transition-state theory on rev-vdW-DF2//r²SCAN+rVV10 gives the reaction O-H* + HfCl4 → O-HfCl3* + HCl at a full inhibitor layer of butylamine (bound by BuNH2 + OH* → C4H10N* + H2O; 4.2 per nm²) on amorphous HfO2 surface with an OH density of 6.7 nm⁻² (cell footprint 1.19 nm², gas pressure set to 10 Pa) (remark: not checked against measurements; from a constrained structure, not a true saddle; one patch of a glass that a learned potential made; the top may be a constrained point on the way into the layer; with estimated vibrations) a log10 of the net rate per site in s⁻¹, ignoring competing reactions (150 °C) of -0.9, a log10 of the net rate per site in s⁻¹, ignoring competing reactions (250 °C) of -0.9 and a log10 of the net rate per site in s⁻¹, ignoring competing reactions (350 °C) of -0.8.